First-principles data

With r2SCAN on HSE06 geometries, we obtain for As on Si's site next to N on O's site in alpha-quartz SiO2 (P3221) (charge -1, spin 1/2, about C1 symmetry, nucleus: O with 1 Si at 1.61 Å and 1 As at 1.80 Å, 1.8 Å from the atom with the most spin) (remark: this charge is never the stable one) a ¹⁷O C_Q of -7.00 MHz and a ∫(ρ↑ − ρ↓) dV over the atom's Voronoi cell of 0.029 electrons.